Computed values

Calculations on a Mn-for-Si substitution in 4H-CSi (4H polytype, charge -1, spin 2, on the quasi-cubic site of Si, about Cs symmetry, nucleus: C with 3 Si at 1.85 to 1.87 Å and 1 Mn at 2.01 Å, 2.01 Å from the atom with the most spin) with DD-PBE0 on HSE06 geometries yield an isotropic ¹³C hyperfine coupling a of -14.6 MHz, an axial ¹³C hyperfine coupling b (A∥ = a + 2b) of -2.22 MHz and a net spin on the atom (in its Voronoi cell) of -0.098 electrons.